DFT results

Task: estimate the r²SCAN+rVV10 result for a free-standing ZrO₂ slab (parent phase: polar orthorhombic Pca21, orientation: (101), cation layers: 8) (polar axis c, at +1.5% biaxial strain, with 1 × (OH⁻ added on the positive face and H⁺ added on the negative face) per 38 Å² cell) (remark: not checked against measurements).
Answer: average bond length d_avg in cation layer 1 counted from the face on the positive side of the polarization 2.101 Å, average bond length d_avg in cation layer 2 counted from the face on the positive side of the polarization 2.133 Å, average bond length d_avg in cation layer 3 counted from the face on the positive side of the polarization 2.156 Å, average bond length d_avg in cation layer 4 counted from the face on the positive side of the polarization 2.155 Å, average bond length d_avg in cation layer 5 counted from the face on the positive side of the polarization 2.157 Å and average bond length d_avg in cation layer 6 counted from the face on the positive side of the polarization 2.155 Å

Q: What does r²SCAN+rVV10 give for a free-standing (1̄11) slab of monoclinic (P21/c) HfO₂ with 5 cation layers (with 1 × (O replaced by 2 F) on each face per 44 Å² cell) (remark: not checked against measurements)?
A: The average bond distance in metal layer 1 counting inward from the surface (mean of top and bottom) is 2.117 Å, the average bond distance in metal layer 2 counting inward from the surface (mean of top and bottom) is 2.126 Å and the average bond distance in metal layer 3 counting inward from the surface (mean of top and bottom) is 2.125 Å.